Calculated properties

## Ca2MgP2O8 (R-3m)
PBEsol results
remark: doubtful: the cell and its end members may not have kept one structure
formation energy referenced to the R-3m phases of Ca3P2O8 and Mg3P2O8: 28.53 meV per atom